First-principles data

MACE-MPA-0+D3(BJ) (machine-learned potential) predicts that Al2SSe in P-6m2, hexagonal has a ΔH_f of -0.8 eV/atom.

revPBE gives a (010)-oriented Ga3AlP2As2 surface in Cm, monoclinic (9.8 Å film) (remark: doubtful: it includes the strain energy of another functional's geometry) a surface formation energy of 0.6 J m⁻².

DFT-r2SCAN gives a sheet of WMoTe4 a VBM depth below vacuum of 5.0 eV.

DFT-PBEsol gives a (100)-oriented GaAl surface in Cmmm, orthorhombic (14.2 Å film) a ⟨d_NN⟩ of 2.856 angstrom, a film thickness (nucleus to nucleus) of 12.34 angstrom and a shortest interatomic distance of 2.831 angstrom.

DFT (LDA) gives a substitutional Fe impurity at the Nb site in BaSrNb2O6 in I4/mmm, tetragonal (1 in 6) an a of 5.653 angstrom, a cell parameter along the c axis of 8.019 angstrom, an avg. dopant–NN distance (6 neighbors) of 2.033 angstrom and a relative change in volume per atom of -0.948 %.

DFT-PBEsol gives a (11-20)-oriented TiTaRu4Al2 surface in R-3m, rhombohedral (6.4 Å film) a work function Φ of 4.6 eV.

DFT-PBEsol predicts that a substitutional H impurity at the O site (next to 1 Cd and 3 In) in MgCdIn4O8 in F-43m, cubic (12.5% H) has an a of 9.142 angstrom, an avg. dopant–NN distance (4 neighbors) of 2.250 angstrom and a relative change in volume per atom of 1.757 %.

PET-OMat-S (machine-learned potential) predicts that a (110)-oriented CdTe surface (9.4 Å film) has a surface formation energy of 0.2 J m⁻².

PET-OMAD-S (machine-learned potential) predicts that the (11-20) surface of CsCd4As3 in R-3m (9.0 Å film) has a surface formation energy of 0.4 J m⁻².

SCAN gives the neutral Pt self-interstitial in Pt2Te3 in C2/m, monoclinic (30-atom cell, Pt-rich) (remark: doubtful: it includes the strain energy of another functional's geometry) a ΔE_f of 0.9 eV.

DFT-PBE gives the neutral N self-interstitial in InAlN2 in P3m1, trigonal (under +1.5% of biaxial strain in the (0001) plane (on the ordered crystal's own axes), 36-atom cell) a largest displacement of a host atom of 0.712 angstrom.

PBE+D3 gives a neutral S-site vacancy (site 3 of 3) in In8Se5S3 in Pm, monoclinic (32-atom cell, from the pure elements) (remark: doubtful: it includes the strain energy of another functional's geometry) a ΔE_f of 2.5 eV.